(101)-oriented B2 Nb3 surface (P4/mbm), 5.8 Å film by PBEsol => vacuum work function 3.80 eV [experiment: B2 Nb3 (P4/mbm): work function 3.3 eV (thermionic emission)]
(010)-oriented Bi1 In2 Te1 surface (Cmcm), 8.9 Å film by SG4 => vacuum work function 4.53 eV
(110)-oriented Co1 Mg1 Sc2 surface (P4/mmm), 4.4 Å film by HISS (remark: doubtful) => vacuum work function 3.42 eV
(101)-oriented Cu2 Ti3 surface (I4/mmm), 12.0 Å film by LDA => vacuum work function 3.72 eV
(11-20)-oriented As1 Au2 P1 Sr2 surface (P-6m2), 6.6 Å film by PBEsol (remark: doubtful) => vacuum work function 3.95 eV
(110)-oriented Al1 Ir1 Li1 Nb1 surface (F-43m), 8.6 Å film by r2SCAN+SOC => vacuum work function 3.63 eV
(101)-oriented Rh1 Sn2 surface (I4/mcm), 4.2 Å film by rev-vdW-DF2 => vacuum work function 4.71 eV
(10-10)-oriented Al1 As3 In2 surface (P-3m1), 13.6 Å film by r2SCAN => vacuum work function 4.58 eV
(110)-oriented S2 Sc3 Se2 surface (C2/m), 7.0 Å film by r2SCAN => vacuum work function 3.98 eV
(100)-oriented Ta8 W1 surface (I4/mmm), 19.6 Å film by PBEsol => vacuum work function 3.91 eV
(100)-oriented Ta1 Ti1 W4 surface (Cmmm), 8.9 Å film by r2SCAN+SOC => vacuum work function 4.78 eV
Nb2 Ni6 Ta5, (10-11)-oriented slab, about 8 Å thick (on the ordered crystal's own axes) by PBEsol => vacuum work function 4.37 eV
(110)-oriented Au4 Ga2 Y3 surface (C2/m), 8.2 Å film by r2SCAN+SOC => vacuum work function 3.55 eV
Ca1 O3 V1, (100)-oriented slab, about 8 Å thick, with S for the outermost O by r2SCAN (remark: doubtful) => vacuum work function 5.07 eV
CoTi2S4 (C2/m), (001) surface, 5.1 Å film by LDA => vacuum work function 5.05 eV
(010)-oriented B19′ TiPd surface, 13.6 Å film by HSE06 => vacuum work function 4.02 eV
(110)-oriented Cu2 Pd1 Y3 surface (P4/mmm), 4.9 Å film by HISS => vacuum work function 3.04 eV
(110)-oriented Al3 V2 surface (P4_132), 9.4 Å film by HSE06 => vacuum work function 4.20 eV
TaRuCoZn (F-43m), (110) surface, 12.7 Å film by PBEsol => vacuum work function 4.72 eV
(001)-oriented Ni4 P2 Sr1 surface (P4_2/mnm), 3.5 Å film by r2SCAN+rVV10 => vacuum work function 3.13 eV
(311)-oriented L12 Pt3In surface, 3.6 Å film by PBEsol => vacuum work function 4.83 eV
CaAu2GaAl, (100) film, about 8 Å thick by HSEsol+SOC => vacuum work function 3.99 eV
(110)-oriented Al2 Mn1 Pd1 surface (P4/mmm), 8.0 Å film by LDA => vacuum work function 4.95 eV
(110)-oriented Ag1 In1 Sn2 surface (P4/mmm), 11.7 Å film by MS-B86bl => vacuum work function 3.99 eV
(0001)-oriented Cu3 Mg3 Y1 surface (P6_3/m), 8.7 Å film by HISS => vacuum work function 3.64 eV
Fe4B3 (C2/c), (001) surface, 7.4 Å film by r2SCAN (remark: doubtful) => vacuum work function 4.54 eV
(010)-oriented Ce1 Ru1 Sn1 surface (C2/m), 7.1 Å film by r2SCAN => vacuum work function 3.69 eV
IrPdCuGa (F-43m), (110) surface, 6.3 Å film by optB88-vdW => vacuum work function 5.25 eV
(010)-oriented Ag2 Al2 Cu1 surface (Imm2), 7.5 Å film by PBEsol => vacuum work function 4.29 eV
Co5Pd3 (R3m), (11-20) surface, 3.9 Å film by r2SCAN+rVV10 => vacuum work function 4.54 eV
(010)-oriented Ba2 Ca1 Nb1 O6 surface (C2/m), 5.9 Å film by PBEsol => vacuum work function 5.09 eV
(11-20)-oriented Cu1 Hf1 Zn1 surface (P-6m2), 8.6 Å film by PBEsol => vacuum work function 4.57 eV